Calculated properties

We ran r2SCAN+rVV10 on hexagonal Y5Bi3S in P6_3/mcm and found that its unscreened plasma frequency is 2.17 eV, its root mean square (RMS) electron velocity on the Fermi surface is 2.90 ×10⁵ m/s, its λ × ρ_0 is 32.9 ×10⁻¹⁶ Ω m², its lowest Drude plasma frequency is 1.72 eV, its plasma frequency along the direction where it is highest is 2.87 eV and its ρ × λ (best axis) is 20.0 ×10⁻¹⁶ Ω m².
We ran r²SCAN on rhombohedral Sc2Co3Ru in R-3m and found that its unscreened plasma frequency is 3.71 eV, its root mean square (RMS) electron velocity on the Fermi surface is 3.40 ×10⁵ m/s, its λ × ρ_0 is 14.3 ×10⁻¹⁶ Ω m², its lowest Drude plasma frequency is 3.35 eV, its plasma frequency along the direction where it is highest is 4.33 eV and its ρ × λ (best axis) is 10.9 ×10⁻¹⁶ Ω m².
When monoclinic La3IrPd in C2/m is calculated with r²SCAN, the unscreened plasma frequency is 2.46 eV, the root mean square (RMS) electron velocity on the Fermi surface is 2.93 ×10⁵ m/s, the λ × ρ_0 is 25.8 ×10⁻¹⁶ Ω m², the lowest Drude plasma frequency is 2.24 eV, the plasma frequency along the direction where it is highest is 2.77 eV and the ρ × λ (best axis) is 21.1 ×10⁻¹⁶ Ω m².
When cubic Ba6Sr2RhAu in Fm-3m is calculated with r²SCAN, the unscreened plasma frequency is 2.28 eV, the root mean square (RMS) electron velocity on the Fermi surface is 3.75 ×10⁵ m/s and the λ × ρ_0 is 36.8 ×10⁻¹⁶ Ω m².
When monoclinic ordered Mg0.75Zn0.25Ga in C2/m is calculated with r²SCAN, the unscreened plasma frequency is 7.18 eV, the root mean square (RMS) electron velocity on the Fermi surface is 10.5 ×10⁵ m/s, the λ × ρ_0 is 10.5 ×10⁻¹⁶ Ω m², the lowest Drude plasma frequency is 5.95 eV, the plasma frequency along the direction where it is highest is 8.48 eV and the ρ × λ (best axis) is 8.00 ×10⁻¹⁶ Ω m².
When rhombohedral Pb2MgFeO6 in R3 is calculated with r2SCAN+U, the unscreened plasma frequency is 0.44 eV, the root mean square (RMS) electron velocity on the Fermi surface is 1.61 ×10⁵ m/s, the λ × ρ_0 is 670 ×10⁻¹⁶ Ω m², the lowest Drude plasma frequency is 0.36 eV, the plasma frequency along the direction where it is highest is 0.56 eV and the ρ × λ (best axis) is 495 ×10⁻¹⁶ Ω m².
When monoclinic MnFe6Co2 in C2/m is calculated with r²SCAN, the unscreened plasma frequency is 5.13 eV, the root mean square (RMS) electron velocity on the Fermi surface is 4.31 ×10⁵ m/s, the λ × ρ_0 is 11.2 ×10⁻¹⁶ Ω m², the lowest Drude plasma frequency is 4.96 eV, the plasma frequency along the direction where it is highest is 5.32 eV and the ρ × λ (best axis) is 10.3 ×10⁻¹⁶ Ω m².
We ran r2SCAN+rVV10 on orthorhombic Y3ScSb4 in Cmmm and found that its unscreened plasma frequency is 2.17 eV, its root mean square (RMS) electron velocity on the Fermi surface is 6.54 ×10⁵ m/s, its λ × ρ_0 is 70.6 ×10⁻¹⁶ Ω m², its lowest Drude plasma frequency is 2.09 eV, its plasma frequency along the direction where it is highest is 2.32 eV and its ρ × λ (best axis) is 63.1 ×10⁻¹⁶ Ω m².
When tetragonal Sc2TiSnN in P4/mmm is calculated with r²SCAN, the unscreened plasma frequency is 2.04 eV, the root mean square (RMS) electron velocity on the Fermi surface is 2.51 ×10⁵ m/s, the λ × ρ_0 is 34.1 ×10⁻¹⁶ Ω m², the lowest Drude plasma frequency is 1.94 eV, the plasma frequency along the direction where it is highest is 2.23 eV and the ρ × λ (best axis) is 30.1 ×10⁻¹⁶ Ω m².
When hexagonal Pd2CuAu3In3 in P-62m is calculated with r²SCAN, the unscreened plasma frequency is 6.34 eV, the root mean square (RMS) electron velocity on the Fermi surface is 10.0 ×10⁵ m/s, the λ × ρ_0 is 12.7 ×10⁻¹⁶ Ω m², the lowest Drude plasma frequency is 6.05 eV, the plasma frequency along the direction where it is highest is 6.47 eV and the ρ × λ (best axis) is 12.7 ×10⁻¹⁶ Ω m².
We ran r²SCAN on hexagonal Mg2Ru12P7 in P-6 and found that its unscreened plasma frequency is 0.99 eV, its root mean square (RMS) electron velocity on the Fermi surface is 1.14 ×10⁵ m/s, its λ × ρ_0 is 61.2 ×10⁻¹⁶ Ω m², its lowest Drude plasma frequency is 0.87 eV, its plasma frequency along the direction where it is highest is 1.20 eV and its ρ × λ (best axis) is 40.7 ×10⁻¹⁶ Ω m².
When tetragonal YIrAs in I4_1md is calculated with r²SCAN, the unscreened plasma frequency is 3.40 eV, the root mean square (RMS) electron velocity on the Fermi surface is 4.62 ×10⁵ m/s, the λ × ρ_0 is 20.5 ×10⁻¹⁶ Ω m², the lowest Drude plasma frequency is 2.22 eV, the plasma frequency along the direction where it is highest is 3.86 eV and the ρ × λ (best axis) is 16.2 ×10⁻¹⁶ Ω m².
We ran r2SCAN+rVV10 on monoclinic SrLa5As6 in C2/m and found that its unscreened plasma frequency is 2.41 eV, its root mean square (RMS) electron velocity on the Fermi surface is 3.29 ×10⁵ m/s, its λ × ρ_0 is 31.0 ×10⁻¹⁶ Ω m², its lowest Drude plasma frequency is 2.35 eV, its plasma frequency along the direction where it is highest is 2.52 eV and its ρ × λ (best axis) is 28.0 ×10⁻¹⁶ Ω m².
When Ac3Ga6O14 in P321 is calculated with r²SCAN, the unscreened plasma frequency is 0.65 eV, the root mean square (RMS) electron velocity on the Fermi surface is 0.64 ×10⁵ m/s, the λ × ρ_0 is 81.3 ×10⁻¹⁶ Ω m², the lowest Drude plasma frequency is 0.58 eV, the plasma frequency along the direction where it is highest is 0.77 eV and the ρ × λ (best axis) is 61.9 ×10⁻¹⁶ Ω m².
We ran r²SCAN on rhombohedral Ni2PtSi4 in R-3m and found that its unscreened plasma frequency is 6.39 eV, its root mean square (RMS) electron velocity on the Fermi surface is 9.20 ×10⁵ m/s, its λ × ρ_0 is 11.3 ×10⁻¹⁶ Ω m², its lowest Drude plasma frequency is 4.19 eV, its plasma frequency along the direction where it is highest is 7.24 eV and its ρ × λ (best axis) is 8.84 ×10⁻¹⁶ Ω m².
When hexagonal LaAu2 in P6/mmm is calculated with r²SCAN, the unscreened plasma frequency is 4.97 eV, the root mean square (RMS) electron velocity on the Fermi surface is 5.69 ×10⁵ m/s, the λ × ρ_0 is 12.3 ×10⁻¹⁶ Ω m², the lowest Drude plasma frequency is 4.23 eV, the plasma frequency along the direction where it is highest is 5.30 eV and the ρ × λ (best axis) is 10.9 ×10⁻¹⁶ Ω m².
We ran r²SCAN on tetragonal LaFe4Si4 in I4/m and found that its unscreened plasma frequency is 2.20 eV, its root mean square (RMS) electron velocity on the Fermi surface is 2.04 ×10⁵ m/s, its λ × ρ_0 is 23.2 ×10⁻¹⁶ Ω m², its lowest Drude plasma frequency is 1.73 eV, its plasma frequency along the direction where it is highest is 2.40 eV and its ρ × λ (best axis) is 20.0 ×10⁻¹⁶ Ω m².
When orthorhombic ZrIrGe in Pnma is calculated with r²SCAN, the unscreened plasma frequency is 2.94 eV, the root mean square (RMS) electron velocity on the Fermi surface is 3.08 ×10⁵ m/s, the λ × ρ_0 is 18.5 ×10⁻¹⁶ Ω m², the lowest Drude plasma frequency is 2.58 eV, the plasma frequency along the direction where it is highest is 3.43 eV and the ρ × λ (best axis) is 14.9 ×10⁻¹⁶ Ω m².
We ran r²SCAN on filled skutterudite SrRu4P12 and found that its unscreened plasma frequency is 1.79 eV, its root mean square (RMS) electron velocity on the Fermi surface is 3.04 ×10⁵ m/s and its λ × ρ_0 is 54.6 ×10⁻¹⁶ Ω m².
When ZrMnPt6 in P4/mmm is calculated with r²SCAN, the unscreened plasma frequency is 4.49 eV, the root mean square (RMS) electron velocity on the Fermi surface is 4.23 ×10⁵ m/s, the λ × ρ_0 is 11.6 ×10⁻¹⁶ Ω m², the lowest Drude plasma frequency is 3.85 eV, the plasma frequency along the direction where it is highest is 4.78 eV and the ρ × λ (best axis) is 10.5 ×10⁻¹⁶ Ω m².
When hollandite-type KIr4O8 in I4/m is calculated with r²SCAN, the unscreened plasma frequency is 1.18 eV, the root mean square (RMS) electron velocity on the Fermi surface is 1.51 ×10⁵ m/s, the λ × ρ_0 is 56.6 ×10⁻¹⁶ Ω m², the lowest Drude plasma frequency is 0.90 eV, the plasma frequency along the direction where it is highest is 1.60 eV and the ρ × λ (best axis) is 33.2 ×10⁻¹⁶ Ω m².
When tetragonal Sc5ZnGa4 in P4/mmm is calculated with r²SCAN, the unscreened plasma frequency is 3.29 eV, the root mean square (RMS) electron velocity on the Fermi surface is 4.10 ×10⁵ m/s, the λ × ρ_0 is 20.9 ×10⁻¹⁶ Ω m², the lowest Drude plasma frequency is 2.46 eV, the plasma frequency along the direction where it is highest is 3.64 eV and the ρ × λ (best axis) is 17.1 ×10⁻¹⁶ Ω m².
We ran r²SCAN on tetragonal La4S7 in I-42m and found that its unscreened plasma frequency is 3.37 eV, its root mean square (RMS) electron velocity on the Fermi surface is 10.8 ×10⁵ m/s, its λ × ρ_0 is 46.6 ×10⁻¹⁶ Ω m², its lowest Drude plasma frequency is 0.07 eV, its plasma frequency along the direction where it is highest is 4.13 eV and its ρ × λ (best axis) is 31.1 ×10⁻¹⁶ Ω m².
When Zr3TiRh4 in P4/mmm is calculated with r²SCAN, the unscreened plasma frequency is 4.41 eV, the root mean square (RMS) electron velocity on the Fermi surface is 3.19 ×10⁵ m/s, the λ × ρ_0 is 9.29 ×10⁻¹⁶ Ω m², the lowest Drude plasma frequency is 4.20 eV, the plasma frequency along the direction where it is highest is 4.52 eV and the ρ × λ (best axis) is 8.97 ×10⁻¹⁶ Ω m².
When monoclinic Pt5Al in C2/m is calculated with r²SCAN, the unscreened plasma frequency is 5.58 eV, the root mean square (RMS) electron velocity on the Fermi surface is 4.60 ×10⁵ m/s, the λ × ρ_0 is 8.36 ×10⁻¹⁶ Ω m², the lowest Drude plasma frequency is 4.02 eV, the plasma frequency along the direction where it is highest is 6.81 eV and the ρ × λ (best axis) is 5.96 ×10⁻¹⁶ Ω m².
We ran r²SCAN on tetragonal AgAu5Ge in P4/mmm and found that its unscreened plasma frequency is 7.41 eV, its root mean square (RMS) electron velocity on the Fermi surface is 11.8 ×10⁵ m/s, its λ × ρ_0 is 10.8 ×10⁻¹⁶ Ω m², its lowest Drude plasma frequency is 7.29 eV, its plasma frequency along the direction where it is highest is 7.47 eV and its ρ × λ (best axis) is 10.6 ×10⁻¹⁶ Ω m².
We ran r²SCAN on monoclinic Y4Sc2Zn3C3 in C2/c and found that its unscreened plasma frequency is 1.88 eV, its root mean square (RMS) electron velocity on the Fermi surface is 1.98 ×10⁵ m/s, its λ × ρ_0 is 31.0 ×10⁻¹⁶ Ω m², its lowest Drude plasma frequency is 1.63 eV, its plasma frequency along the direction where it is highest is 2.01 eV and its ρ × λ (best axis) is 27.8 ×10⁻¹⁶ Ω m².
When tetragonal SrIrPdGa2 in P4/nmm is calculated with r²SCAN, the unscreened plasma frequency is 4.28 eV, the root mean square (RMS) electron velocity on the Fermi surface is 5.80 ×10⁵ m/s, the λ × ρ_0 is 16.4 ×10⁻¹⁶ Ω m², the lowest Drude plasma frequency is 2.84 eV, the plasma frequency along the direction where it is highest is 4.84 eV and the ρ × λ (best axis) is 13.0 ×10⁻¹⁶ Ω m².
When Pt6CuZn3 in P21/m is calculated with r²SCAN, the unscreened plasma frequency is 3.09 eV, the root mean square (RMS) electron velocity on the Fermi surface is 3.10 ×10⁵ m/s, the λ × ρ_0 is 18.7 ×10⁻¹⁶ Ω m², the lowest Drude plasma frequency is 2.55 eV, the plasma frequency along the direction where it is highest is 3.47 eV and the ρ × λ (best axis) is 15.2 ×10⁻¹⁶ Ω m².
We ran r²SCAN on Hf6CO in P-31c and found that its unscreened plasma frequency is 1.77 eV, its root mean square (RMS) electron velocity on the Fermi surface is 3.24 ×10⁵ m/s, its λ × ρ_0 is 52.8 ×10⁻¹⁶ Ω m², its lowest Drude plasma frequency is 1.53 eV, its plasma frequency along the direction where it is highest is 2.18 eV and its ρ × λ (best axis) is 36.8 ×10⁻¹⁶ Ω m².
We ran r²SCAN on cubic Ru2FeGa in Fm-3m and found that its unscreened plasma frequency is 4.15 eV, its root mean square (RMS) electron velocity on the Fermi surface is 3.57 ×10⁵ m/s and its λ × ρ_0 is 11.2 ×10⁻¹⁶ Ω m².
When hexagonal SrIr3Al2 in P6/mmm is calculated with r²SCAN, the unscreened plasma frequency is 5.38 eV, the root mean square (RMS) electron velocity on the Fermi surface is 6.08 ×10⁵ m/s, the λ × ρ_0 is 12.2 ×10⁻¹⁶ Ω m², the lowest Drude plasma frequency is 3.45 eV, the plasma frequency along the direction where it is highest is 7.95 eV and the ρ × λ (best axis) is 6.89 ×10⁻¹⁶ Ω m².